Computed values

bare Cu(111) versus 4H-SiC(0001), with one H on each top Si atom, initial uptake of tetrakis(tert-butoxo)hafnium with no inhibitor, precursor supplied at 10 Pa by transition-state theory on optB88-vdW//r2SCAN+rVV10 (no better than guessing on published processes) (remark: r2SCAN+rVV10 missed its lab check on sticking probabilities; first steps on ideal surfaces, not a film's selectivity; the limits are for a further step that takes 1 s or no time; this approach missed its lab check on selectivity; uptake on H-terminated SiC is rough) -> lower limit of the decimal logarithm of the uptake rate on Cu(111) relative to that on H-passivated SiC at 250 °C 18.5, lower limit of the decimal logarithm of the uptake rate on Cu(111) relative to that on H-passivated SiC at 350 °C 14.0, upper-bound log10 uptake-rate ratio, Cu(111) to H-terminated SiC, at 250 °C 21.5, upper-bound log10 uptake-rate ratio, Cu(111) to H-terminated SiC, at 350 °C 18.4